First-principles data

Formula & Symmetry & System & Theory & Result \\
\hline
GaMg4Pt2Si & P-6m2, #187 & - & r2SCAN+rVV10 & volumetric mass density 7.09 g/cm^3; formation energy with respect to competing phases -11 meV/atom; cohesive energy (E_coh) 4.10 eV atom⁻¹; DOS(EF) 0.15 per eV per atom \\
ordered Cd0.875Zn0.125Te & F-43m, #216 & Bi replacing Te & r2SCAN+rVV10, against HSE06's band edges & acceptor level position above Ev 0.71 eV; ionization energy of the deepest defect level, measured from the nearer band edge 0.71 eV \\